1. α-cristobalite SiO2(101) with 4.9 single silanols per nm², surface Si atom (bonded to 3 O, and to F of the adsorbate; 1.8 Å below the adsorbate-free surface's top heavy atom) beside reacted GeF4 (split into F3GeHO (with OH from the slab, with no bond to the surface) and F (on Si)), coverage 0.61 per nm²: r2SCAN on r2SCAN+rVV10 geometries (remark: other products may be lower) ground-state partial charge on Si from Bader analysis 3.24 e, final-state Bader charge of Si, including the core-hole charge 3.54 e